β-Si3N4 [P63/m], Ta on Si's site, net spin 0 μB at charge +1 and 1 μB at charge 0
functional: r2SCAN + one-dimensional multiphonon theory with HSE06 coupling
remark: other routes probably dominate; such values missed their lab check badly, and real capture can be far faster
direct multiphonon capture cross-section at 300 K (electron capture at charge +1): 8.8e-21 cm²
direct multiphonon capture cross-section at 300 K (hole capture at charge 0): 4.3e-23 cm²

monoclinic HfO2 [No. 14], As_Hf center, μ_tot(q = 0) = 1 μB, μ_tot(q = -1) = 0 μB
functional: DD-r2SCAN + one-dimensional multiphonon theory with HSE06 coupling
remark: one charge is never the lowest (negative U); the host also self-traps holes; other routes probably dominate; near or past the s-wave limit, so it only shows fast capture; such values missed their lab check badly, and real capture can be far faster
direct multiphonon capture cross-section at 300 K (hole capture at charge -1): 2.5e-18 cm²

4H-SiC, Be_C center, at the k site of C, total magnetic moment 1 μ_B for q = +3 and 0 μ_B for q = +2
functional: HISS + one-dimensional multiphonon theory with HSE06 coupling
remark: it has rearranged away from the named sites; a lower electronic state was found; the repulsion is overstated; such values missed their lab check badly, and real capture can be far faster
direct multiphonon capture cross-section at 300 K (hole capture at charge +2): 8.3e-20 cm²

wurtzite GaN, Sc_Ga-V_Ga complex, μ_tot(q = +1) = 2 μB, μ_tot(q = 0) = 3 μB
functional: DD-r2SCAN + one-dimensional multiphonon theory with HSE06 coupling
remark: may be a broken-symmetry spin state; the spin is unsure; the pair isn't bound at some charges; other routes probably dominate; such values missed their lab check badly, and real capture can be far faster
direct multiphonon capture cross-section at 300 K (hole capture at charge 0): 1.5e-17 cm²